Computed values

[Boltzmann equation in PET-MAD, on a structure that the potential relaxed and DFT didn't] orthorhombic AsIrSi in Pmn21, temperature: 300: direction-averaged lattice thermal conductivity at room temperature from the phonon BTE with a machine-learning interatomic potential = 28.67 W m-1 K-1, largest principal value of the lattice thermal conductivity tensor at room temperature (machine learning interatomic potential, phonon BTE) = 31.90 W m-1 K-1, smallest eigenvalue of κ_lat (ML potential, phonon BTE, T = 300 K) = 25.07 W m-1 K-1, anisotropy factor κ_lat(max)/κ_lat(min) at room temperature from the BTE with MLIP force constants = 1.27, MLIP-BTE average κ_lat at room temperature with no isotope scattering = 29.00 W m-1 K-1, mode-averaged relative phonon linewidth ⟨Γ/ω⟩ (MLFF + BTE, 300 K) = 0.46 %
[r²SCAN] tetragonal Ti-In compound Ti2In5 in P4/mbm: magnetization M = 0.0 Bohr magnetons per atom
[ensemble Monte Carlo (on r2SCAN's valleys corrected by HSE06)] SrIn2Se2S2 in F222, bands: hse06, direction: fastest, kelvin: 300, field: 100, length: 50: electron peak velocity v_peak = 1.09 10⁷ cm/s, E-field to attain 90% of max. electron velocity = 63 kV/cm, electron velocity roll-off from the peak field E_p to 2E_p = 8 %, drift velocity of electrons in an electric field of 100 kV/cm = 1.09 10⁷ cm/s, average carrier energy for electrons under a 100 kV/cm applied field = 0.189 eV, mean electron velocity over the first 50 nm of travel (E = 100 kV/cm) = 1.34 10⁷ cm/s
[r²SCAN] Cu3WSbTe3 in R3m: ΔE_f = 0.0 eV atom⁻¹
[r²SCAN] monoclinic Cs-Mg-Bi compound Cs4MgBi2 in P21/c, (010) surface plane: surface energy per unit area = 0.2 J m⁻²
[Boltzmann equation in r2SCAN, with Be's mass set to 24.3] tetragonal MgBeSe2 (magnesium beryllium selenide) in I-42d, temperature: 300, grain: 20, mass of: Be, mass: 24.3: κ_l,avg (T = 300 K, grain size 20 nm, BTE/r2SCAN, mass of one species altered) = 4.22 W m-1 K-1
[HSE] monoclinic PaNbO5 (protactinium niobium oxide) in C2/m: theoretical energy band gap = 4.3 eV
[r2SCAN+U with the gap of HSE06, with independent particles] triclinic Ag3CuO6 (silver copper oxide) in P1: film k at 365 nm = 2.03, Re(ñ) of the film at 365 nm = 3.81
[self-consistent phonons (a learned potential corrected by r2SCAN+U, on DFT's structure as the potential relaxed it when warm)] cubic NaVWO6 (sodium vanadium tungsten oxide) in F-43m, temperature: 600: lowest static mode frequency ω_min of the superlattice at 600 K, calculated by SCPH using an interatomic potential corrected to r²SCAN+U = -87 cm-1, lowest cell-doubling phonon frequency in the static limit (SCPH, 600 K, r2SCAN+U-corrected MLIP) = -39 cm-1, lowest zone-center optical mode's static frequency at 600 K from SCPH with an MLIP corrected to r2SCAN+U = -87 cm-1, static frequency of the softest zone-centre optic mode, when that mode is polar, from SCPH at 600 K using an r2SCAN+U-corrected interatomic potential = -87 cm-1, SCPH anharmonicity parameter σ at T = 600 K with an r2SCAN+U-corrected interatomic potential = 0.82, anharmonicity measure σ without zero-point motion at 600 K from SCPH with an r2SCAN+U-corrected potential = 0.84
[PBEsol, with HSE06's band energies] tetragonal AgCu2TaTe4 (silver copper tantalum telluride) in P-42m, carriers: holes: acoustic-phonon contribution to the hole resistivity, to the nearest 5% = 15 %, hole DOS effective mass from the HSE06 band structure = 0.47 m_0
[r²SCAN] antifluorite Li2S in Fm-3m: mass density = 1.66 g/cc, formation energy ΔE_cp relative to the most competing phases = -789 meV per atom, cohesive energy per atom = 3.55 eV atom⁻¹ [experimental value: density = 1.66 g/cm³ (given as specific gravity), cohesive energy = 3.59 eV per atom (heats of formation)]
[r²SCAN] hexagonal Ca3Ge2Mg6Si3 in P63/m, (11-20) surface plane (remark: perhaps lowered by a distortion): surface energy per unit area = 0.9 J m⁻²
[r2SCAN+rVV10 with independent particles and HSE06's gap] Na2BaNb4O8 in P63/mmc: polarization-dependent absorption edge shift = 0.15 eV, independent-particle electronic dielectric constant = 7.58, theoretical maximum solar cell efficiency for a film 500 nm thick = 16.2 %, absorption coefficient at 589 nm = 0.98 per μm
[r2SCAN+U] monoclinic K5CuO4 (potassium copper oxide) in P21/c: bulk modulus B_0 = 24 GPa
[r²SCAN] CuW2N3 in P-3m1: magnetization M = 0.0 Bohr magnetons per atom
[r2SCAN with the gap of HSE06, with independent particles] tetragonal Ag6BiLi11NaSb5 in P-4m2: film k at 365 nm = 2.38, Re(ñ) of the film at 365 nm = 4.09